Simulation summary

At the r2SCAN+SOC level, Ti6CoPt (space group I4/mmm) (-2% biaxial strain in the (001) plane) (remark: doubtful: the average over energy may be far from the value at the Fermi level itself, and can even change the other way) shows a density of states within about 0.2 eV of the Fermi level of 1.156 states/eV per atom. At the DFT-PBEsol level, CsHBr2 (space group I4/mcm) (remark: without LO-TO splitting) shows a top optical phonon of 1006 cm⁻¹. According to DFT-PBEsol, CrAg3Te4 (space group Ima2) has an energy of formation of 0.1 eV per atom. According to DFT-r2SCAN, Rb2K2MgP2 (space group R-3m) has a mean electron mass of 0.25 electron masses.